Formula  Symmetry  Case  Theory  Remark  Substitution energy E_sub [eV]
monoclinic ScBi2AlO6  P21/c  substitutional Si impurity at the Bi site (Si_Bi), 1 out of 8  r2SCAN+rVV10  doubtful: it includes the strain energy of another functional's geometry  -1.8
6R-TaS2  -  substitutional Hf impurity at the Ta site (Hf_Ta) (site 1 of 2), 1 out of 8  HSE06+D3(BJ)  -  -1.4
orthorhombic Ba4Ru3O10  Cmce  substitutional In impurity at the Ru site (In_Ru) (site 1 of 2), 1 out of 6  DFT (PBEsol)  doubtful  -0.2
tetragonal Li2AlBS4  I-4  substitutional Si impurity at the B site (Si_B), 1 out of 8  SevenNet-l3i5 (machine-learned potential)  -  -0.6